cubic MnGa [P213] (at 5 GPa) was studied in HSE06, where its calculated bandgap equals 0.00 eV.
Within PBEsol, XA-type Ti2CoAl is found to have an E_form of -0.27 eV/atom.